formula  case  method  remark  result
a free-standing (111) film of 5 cation layers cut from polar orthorhombic (Pca21) ZrO2  polar axis c, with 2 × (F⁻ added on the positive face and O replaced by F on the negative face) per 46 Å² cell  one-shot HSE06 on r²SCAN+rVV10 orbitals and geometries  not checked against measurements  total energy of the corresponding bulk phase relative to the bulk m-phase (P21/c) 62.4 meV per cation; change in ionization potential relative to the bare film (from the bulk VBM, averaged over both surfaces) -0.82 eV
freestanding (011)-oriented HfO2 thin film 8 cation layers thick, cut from the ferroelectric orthorhombic Pca2_1 phase  polar axis ∥ c, double-sided HCl adsorption at 3 per 37 Å² per face  PBEsol on r²SCAN+rVV10 geometries  not checked against measurements  total energy of the corresponding bulk phase relative to the bulk m-phase (P21/c) 60.0 meV per cation
a free-standing (111) film of 3 cation layers cut from non-polar orthorhombic (Pbcn) Hf0.5Zr0.5O2  indexed on a 4.9 × 5.7 × 5.2 Å cell, Hf and Zr in alternate planes, bare  one-shot HSE06 on r²SCAN+rVV10 orbitals and geometries  not checked against measurements  total energy of the corresponding bulk phase relative to the bulk m-phase (P21/c) 82.2 meV per cation